DFT results

According to r2SCAN+rVV10, Ga2Sn2O5 in P21 has a net spin moment of 0.00 μB/atom.

According to r2SCAN+rVV10, La3MoAs5 in Pnma has a net spin moment of 0.00 μB/atom.

According to r2SCAN, ordered NiCoSe0.5S3.5 in P1 has a net spin moment of 0.17 μB/atom.

According to r2SCAN+U, Mn2O3 in Pbca has a net spin moment of 1.60 μB/atom.

According to r2SCAN+U, CrVF8 in P-1 has a net spin moment of 0.00 μB/atom.

At the r2SCAN level, CoPd5Ge3 in Pmm2 shows a net spin moment of 0.00 μB/atom.

According to r2SCAN, LiMg2Cr8GaC4 in Ama2 has a net spin moment of 0.00 μB/atom.

According to r2SCAN, W3Co2Al in Fd-3m has a net spin moment of 0.63 μB/atom.